Computed values

Q: What does HSE06 (partly with r2SCAN force constants) + T-matrix and Boltzmann transport give for a copper atom occupying a silicon lattice site in 4H-carborundum (space group P63mc) (polytype 4H, site Si_h, q = -2, unpaired electrons: 1, N_def = 1E20 cm^-3, carrier scattering excluded, direction-averaged) (remark: the same calculation in r2SCAN missed its lab check on dopants that give free carriers; the defect's scattering is probably a little low; leaves out scattering by the defect's spin or reorientation; rough, as its electronic state depends on the k-points)?
A: The kL (T = 300 K, boundary scattering length 20 nm) is 23.6 W/(m·K), the kL (T = 300 K, boundary scattering length 100 nm) is 46.0 W/(m·K) and the kL (T = 300 K, boundary scattering length 1000 nm) is 74.7 W/(m·K).

Task: estimate the PBEsol (partly with r2SCAN force constants) + T-matrix and Boltzmann transport result for a beryllium atom occupying a gallium lattice site in beta-gallia (tetrahedral Ga site, +1 charge state, free-carrier scattering neglected, directionally averaged) (remark: the same calculation in r2SCAN missed its lab check on dopants that give free carriers; the defect's scattering is probably a little low).
Answer: kL (300 K, defect conc. 1e17 cm⁻³) 17.0 W/(m·K), κ_lat(300 K) at a defect concentration of 1×10¹⁸ cm⁻³ 16.9 W/(m·K), κph (T = 300 K, n_def = 1 × 10¹⁹ cm⁻³) 16.3 W/(m·K), lattice thermal conductivity (LTC) with 1 × 10^20 defects/cm^3 at room temperature 13.0 W/(m·K) and phonon thermal conductivity at room temperature and a defect density of 1 × 10²¹ cm⁻³ 6.63 W/(m·K)